Formula  Space group  Case  Method  Remark  Magnetic moment [μB per atom]
InCo2MnN  P4/mmm, tetragonal  -  MS-B86bl  -  0.96
KReF6  Fm-3m  +2% uniaxial strain along [110]  PBEsol  -  0.25
Ni2CoFe  I4/mmm, tetragonal  -  PBEsol  -  1.41
CaRhFeGe2  I-4m2  -  vdW-DF-cx  -  0.09
CoCu6  R-3  -  PBEsol+SOC  -  0.20
MnTl2FCl3  Immm, orthorhombic  -  HSE06  not the ground state  0.71
Cu3BaO4  Cmmm, orthorhombic  +2.25% uniaxial strain along [001]  LDA  doubtful  0.00
TiMnIrRu  P42/mmc  -  PBEsol+SOC  -  0.97
Cu3NiRuCo2  Amm2, orthorhombic  -  PBEsol  -  0.21
C4H12Br4FeP  F-43m  -  LDA+U  -  0.23
CrCo5  P4/mmm  -  mBEEF  -  1.33
Ta2TiSe4  C2/m, monoclinic  -  HSE06  -  0.28
Ba2VO3  C2/m  -  HISS  -  0.00
CrCsAs2S7  C2, monoclinic  -  r2SCAN  not the ground state  0.27
Hf3FeCo2  P4/mmm  -  PBEsol  doubtful  0.22
CrCoY2O6  R-3, rhombohedral  on the lattice of La2CoCrO6  HSE06  -  0.30
NiCo3Ir  Imm2, orthorhombic  -  PBEsol  -  0.00
MnVZr2Ge2  P-4m2, tetragonal  -  r2SCAN  doubtful  0.21
Cu3Ni2  Immm, orthorhombic  -  MVS  -  0.24
Mn2Co2PdPt5Ni6  Fmm2  -  PBEsol  -  1.06
Ni15CoFe4  P4/mmm, tetragonal  -3% uniaxial strain along [110]  PBEsol  doubtful  1.12
Co3Cu2Pd2Ni  P-4m2  -  v2-sregTM  -  0.84
Fe2Mn2Sc4Si3Ge  Pm, monoclinic  +3% biaxial strain in the (010) plane  vdW-DF2  -  0.53
CsCl-type NpTe  -  -  PBEsol  -  2.37
FeY2O4  I4/mmm, tetragonal  at 6 GPa  WC  -  0.37
Fe6GeO8  Fm-3m  at 6 GPa  LDA  -  0.80
TiFe2Si  Fm-3m  on the lattice of TiFe2Ge  SCAN  -  0.00
Co8Fe  I4/mmm, tetragonal  +2% uniaxial strain along [100]  PBEsol  -  1.72
MnScCsI6  P312, trigonal  +3% biaxial strain in the (0001) plane  WC  -  0.56
InMn2  Cmcm, orthorhombic  -  PBEsol  not the ground state  1.95
AmOBr  -  2D form, +2.25% biaxial strain in its plane  r2SCAN  -  2.00
UZnGa  P63/mmc  -  PBEsol  -  0.76